r2SCAN+rVV10 run on a free-standing (100) film of 8 cation layers cut from tetragonal (P42/nmc) Hf0.5Zr0.5O2, indexed on a 3.6 × 3.6 × 5.2 Å cell, Hf and Zr in alternate planes, with 3 × (O replaced by 2 F) on each face per 37 Å² cell (remark: not checked against measurements; it may have no barrier to the lower form; only metastable) finished: average cation Bader charge in cation layer 7 (counted from the surface with the higher vacuum level) = 2.71 e, average cation Bader charge in cation layer 8 (counted from the surface with the higher vacuum level) = 2.72 e